compound	space group	functional	remark	result
LiNdSe2	#164	HSE06 hybrid DFT	4f levels left out	calculated E_gap 2.1 eV
CsMnVO4	#166	r²SCAN+U	-	enthalpy of formation -2.3 eV/atom